First-principles data

According to r2SCAN meta-GGA, tribarium diarsenate (space group R$\bar{3}$m) has an optical dielectric constant calculated with r2SCAN of 3.29.

According to r2SCAN meta-GGA, hafnon (hafnium(IV) silicate) has an optical dielectric constant calculated with r2SCAN of 3.70. In experiments on HfSiO4 (phase not stated), the electronic permittivity is 3.8.

At the r2SCAN meta-GGA level, RbOH (space group Pnma) shows an optical dielectric constant calculated with r2SCAN of 2.37.

At the r2SCAN meta-GGA level, lithium hexafluorotitanate (space group P$\bar{3}$1m) shows an optical dielectric constant calculated with r2SCAN of 2.46.

According to r2SCAN meta-GGA, La(OH)$_2$Cl (space group P2$_1$/m) has an optical dielectric constant calculated with r2SCAN of 3.36.

According to r2SCAN meta-GGA, Be4Al5B11O28 (space group P2) has an optical dielectric constant calculated with r2SCAN of 2.73.

According to r2SCAN meta-GGA, RbKCuP (space group Pbcm) has an optical dielectric constant calculated with r2SCAN of 5.68.

At the r2SCAN meta-GGA level, LaY$_2$O$_3$Br$_3$ (space group C2/m) shows an optical dielectric constant calculated with r2SCAN of 3.61.

At the r2SCAN meta-GGA level, alpha-aluminum(III) oxide shows an optical dielectric constant calculated with r2SCAN of 3.05. Experimentally, it has an electronic permittivity of 3.1 (single crystal, 300 K).

At the r2SCAN meta-GGA level, V$_2$Si$_2$O$_9$ (space group C2/c) shows an optical dielectric constant calculated with r2SCAN of 3.69.

At the r2SCAN meta-GGA level, SrBiO$_2$I (space group Cmmm) shows an optical dielectric constant calculated with r2SCAN of 4.49.

At the r2SCAN meta-GGA level, hexagonal gallium monophosphide shows an optical dielectric constant calculated with r2SCAN of 9.16. In experiments on GaP (cubic, F-43m), the electronic permittivity is 9.11.

At the r2SCAN meta-GGA level, ordered Na$_{1.5}$Li$_{0.5}$MoO$_4$ (space group C2/c) shows an optical dielectric constant calculated with r2SCAN of 2.84.

At the r2SCAN meta-GGA level, BaMg$_2$Bi$_2$ (space group P$\bar{3}$m1) shows an optical dielectric constant calculated with r2SCAN of 10.54.

According to r2SCAN meta-GGA, Na3AgO2 (space group Ibam) has an optical dielectric constant calculated with r2SCAN of 3.74.

According to r2SCAN meta-GGA, Hg$_2$Mo$_2$O$_7$ (space group P2/c) has an optical dielectric constant calculated with r2SCAN of 5.37.

At the r2SCAN meta-GGA level, CdI2-type magnesium diiodide shows an optical dielectric constant calculated with r2SCAN of 3.97.

According to r2SCAN meta-GGA, tetragonal barium molybdate(VI) has an optical dielectric constant calculated with r2SCAN of 3.38.

At the r2SCAN meta-GGA level, tetragonal SrTiO3 (space group I4/mcm) shows an optical dielectric constant calculated with r2SCAN of 5.65. As measured, SrTiO3 (Pm-3m) has an electronic permittivity of 6.1 (refractive index squared).

According to r2SCAN meta-GGA, CaPb(BO$_3$)$_2$ (space group R$\bar{3}$) has an optical dielectric constant calculated with r2SCAN of 3.56.

At the r2SCAN meta-GGA level, CuCdI$_3$ (space group P$\bar{3}$1m) shows an optical dielectric constant calculated with r2SCAN of 5.28.

According to r2SCAN meta-GGA, Li2SrSnS4 (space group I-42m) has an optical dielectric constant calculated with r2SCAN of 4.71.

At the r2SCAN meta-GGA level, TlBiO$_2$ (space group P2$_1$/m) shows an optical dielectric constant calculated with r2SCAN of 6.13.

At the r2SCAN meta-GGA level, aphthitalite (K$_{1.5}$Na$_{0.5}$SO$_4$) shows an optical dielectric constant calculated with r2SCAN of 2.27.